DFT results

CaSi2Y (space group No. 38) was studied in r²SCAN, where its volume equals 22.5 Å³/atom.